Computed values

Li3In2AlSn3 (P3m1) was studied in HSE, where its calculated band gap equals 0.30 eV.

Rb2KBF6 (Fm-3m) was studied in r²SCAN, where its net moment equals 0.00 μB/atom.